Computed values

We ran PBE+D3(BJ) on barium monosilicide (BaSi) (space group No. 63) (remark: doubtful) and found that its Fermi velocity averaged over the Fermi surface is 2.898 10⁵ m/s.